hybrid DFT (HSE06) gives the (101) face of PdZnIn4 intermetallic (P4/mmm) (film thickness 14.8 Å) a calculated band gap of 0.00 eV.

r2SCAN+rVV10 predicts that MgAg8Sn2 intermetallic (C2/m) has a calculated band gap of 0.00 eV.

HISS gives the (100) face of Co2PtNi8 intermetallic (C2/m) (film thickness 12.3 Å) a calculated band gap of 0.00 eV.

DFT-PBEsol predicts that teepleite (Na2H4BO4Cl) has a calculated band gap of 4.64 eV.